DFT results

Formula	Symmetry	Functional	Result
monoclinic Cu<sub>10</sub>Te<sub>4</sub>S<sub>13</sub>	Cm, No. 8	r2SCAN	band centre from the valence band top (filled shells, S 3p) -4.03 eV
monoclinic K<sub>2</sub>Li<sub>2</sub>CeS<sub>4</sub>	C2/m, No. 12	r2SCAN	band centre from the valence band top (filled shells, S 3p) -1.13 eV
monoclinic AuGa<sub>5</sub>Te<sub>8</sub>	C2, No. 5	r2SCAN+rVV10	band centre from the valence band top (filled shells, Te 5s) -11.50 eV; electrons per atom (filled shells, Te 5p) 4.2; band centre from the valence band top (filled shells, Te 5p) -3.08 eV
monoclinic YAg<sub>3</sub>Sc<sub>2</sub>Te<sub>6</sub>	C2/m, No. 12	r2SCAN+rVV10	band centre from the valence band top (filled shells, Te 5s) -11.18 eV; electrons per atom (filled shells, Te 5p) 4.7; band centre from the valence band top (filled shells, Te 5p) -2.75 eV
orthorhombic SrYAuTe<sub>2</sub>Se	Cmcm, No. 63	r2SCAN+rVV10	band centre from the valence band top (filled shells, Te 5p) -2.57 eV; electrons per atom (filled shells, Se 4p) 4.9; band centre from the valence band top (filled shells, Se 4p) -3.35 eV
Ag3InZrTe4	P-43m	r2SCAN+rVV10	band centre from the valence band top (filled shells, Zr 4d) -2.18 eV; electrons per atom (filled shells, Te 5s) 1.8; band centre from the valence band top (filled shells, Te 5s) -11.00 eV; electrons per atom (filled shells, Te 5p) 4.5; band centre from the valence band top (filled shells, Te 5p) -2.47 eV
tetragonal BaAg<sub>2</sub>SiSe<sub>4</sub>	I-42m, No. 121	r2SCAN+rVV10	band centre from the valence band top (filled shells, Se 4p) -3.49 eV
cubic AlMo<sub>4</sub>Te<sub>4</sub>Se<sub>4</sub>	F-43m, No. 216	r2SCAN	band centre from the valence band top (filled shells, Te 5p) -2.82 eV; electrons per atom (filled shells, Se 4p) 4.2; band centre from the valence band top (filled shells, Se 4p) -3.45 eV
monoclinic KLi<sub>3</sub>Pa<sub>2</sub>Se<sub>6</sub>	C2/m, No. 12	r2SCAN+rVV10	band centre from the valence band top (filled shells, Se 4p) -2.95 eV
orthorhombic BaAg<sub>2</sub>SiS<sub>4</sub>	I222, No. 23	r2SCAN	band centre from the valence band top (filled shells, S 3p) -3.66 eV
trigonal Fe<sub>2</sub>SnBr<sub>6</sub>Cl<sub>2</sub>	P-3, No. 147	r2SCAN+U+rVV10	band centre from the valence band top (filled shells, Br 4p) -2.15 eV; electrons per atom (filled shells, Cl 3p) 5.5; band centre from the valence band top (filled shells, Cl 3p) -1.95 eV
monoclinic Sc<sub>2</sub>GeTe<sub>4</sub>	C2/m, No. 12	r2SCAN+rVV10	band centre from the valence band top (filled shells, Te 5s) -10.99 eV; electrons per atom (filled shells, Te 5p) 4.5; band centre from the valence band top (filled shells, Te 5p) -2.42 eV
orthorhombic CsAuThTe<sub>3</sub>	Cmcm, No. 63	r2SCAN+rVV10	band centre from the valence band top (filled shells, Th 5f) -1.26 eV; electrons per atom (filled shells, Te 5s) 1.7; band centre from the valence band top (filled shells, Te 5s) -10.82 eV; electrons per atom (filled shells, Te 5p) 4.6; band centre from the valence band top (filled shells, Te 5p) -2.21 eV
monoclinic Rb<sub>2</sub>Np<sub>2</sub>SnSe<sub>6</sub>	C2/m, No. 12	r2SCAN+rVV10	band centre from the valence band top (filled shells, Sn 5s) -5.02 eV; electrons per atom (filled shells, Sn 5p) 1.6; electrons per atom (filled shells, Se 4p) 4.6; band centre from the valence band top (filled shells, Se 4p) -2.17 eV
LaAg2Br5	C2/c	r2SCAN+rVV10	band centre from the valence band top (filled shells, Br 4p) -2.41 eV
monoclinic Na<sub>2</sub>Al<sub>2</sub>Te<sub>3</sub>S	C2, No. 5	r2SCAN+rVV10	band centre from the valence band top (filled shells, S 3p) -2.68 eV
tetragonal TlAg<sub>2</sub>InTe<sub>4</sub>	I-4, No. 82	r2SCAN+rVV10	band centre from the valence band top (filled shells, In 5s) -6.22 eV; electrons per atom (filled shells, In 5p) 1.7; electrons per atom (filled shells, Te 5s) 1.7; band centre from the valence band top (filled shells, Te 5s) -11.27 eV; electrons per atom (filled shells, Te 5p) 4.4; band centre from the valence band top (filled shells, Te 5p) -2.60 eV
Cs2GaTiCl6	Immm	r2SCAN+U+rVV10	band centre from the valence band top (filled shells, Ti 3d) -2.42 eV; electrons per atom (filled shells, Cl 3p) 5.6; band centre from the valence band top (filled shells, Cl 3p) -3.02 eV
rhombohedral Cs<sub>3</sub>LiNp<sub>3</sub>Se<sub>8</sub>	R-3m, No. 166	r2SCAN+rVV10	band centre from the valence band top (filled shells, Se 4p) -1.70 eV
trigonal KLiPbCl<sub>6</sub>	P312, No. 149	r2SCAN+rVV10	band centre from the valence band top (filled shells, Cl 3p) -0.95 eV
orthorhombic Na<sub>2</sub>CuAlAs<sub>2</sub>	Ibam, No. 72	r2SCAN	band centre from the valence band top (filled shells, As 4p) -2.95 eV
monoclinic Pb<sub>5</sub>CdBr<sub>12</sub>	C2/m, No. 12	r2SCAN+rVV10	band centre from the valence band top (filled shells, Br 4p) -1.64 eV
orthorhombic CdSnSbP	I2<sub>1</sub>2<sub>1</sub>2<sub>1</sub>, No. 24	r2SCAN+rVV10	band centre from the valence band top (filled shells, Sb 5s) -9.18 eV; electrons per atom (filled shells, Sb 5p) 3.8; band centre from the valence band top (filled shells, Sb 5p) -2.36 eV; electrons per atom (filled shells, P 3p) 4.1; band centre from the valence band top (filled shells, P 3p) -2.94 eV
orthorhombic BaYAuS<sub>3</sub>	Cmcm, No. 63	r2SCAN	band centre from the valence band top (filled shells, S 3p) -2.58 eV
monoclinic Hg<sub>3</sub>HfS<sub>2</sub>Cl<sub>6</sub>	P2<sub>1</sub>/c, No. 14	r2SCAN+rVV10	band centre from the valence band top (filled shells, Cl 3p) -1.70 eV
monoclinic FrCdSbTe<sub>3</sub>	P2<sub>1</sub>/m, No. 11	r2SCAN+rVV10	band centre from the valence band top (filled shells, Te 5s) -10.49 eV; electrons per atom (filled shells, Te 5p) 4.7; band centre from the valence band top (filled shells, Te 5p) -1.81 eV
monoclinic indium selenide chloride (InSeCl)	P2<sub>1</sub>/c, No. 14	r2SCAN+rVV10	band centre from the valence band top (filled shells, Cl 3p) -2.69 eV
TlMgAuSe2	P2/c	r2SCAN+rVV10	band centre from the valence band top (filled shells, Se 4p) -2.28 eV
monoclinic PuS<sub>2</sub>Br<sub>2</sub>	C2/m, No. 12	r2SCAN+rVV10	band centre from the valence band top (filled shells, Br 4p) -2.28 eV
LaMnInS3	P21/m, no. 11	r2SCAN+rVV10	band centre from the valence band top (filled shells, In 5s) -3.01 eV; electrons per atom (filled shells, In 5p) 1.1; electrons per atom (filled shells, S 3p) 4.8; band centre from the valence band top (filled shells, S 3p) -2.78 eV
tetragonal digallium pentatelluride (Ga<sub>2</sub>Te<sub>5</sub>)	I4/m, No. 87	r2SCAN+rVV10	band centre from the valence band top (filled shells, Te 5p) -2.35 eV
orthorhombic BaErCuSe<sub>3</sub>	Cmcm, No. 63	r2SCAN+rVV10	band centre from the valence band top (filled shells, Se 4p) -2.82 eV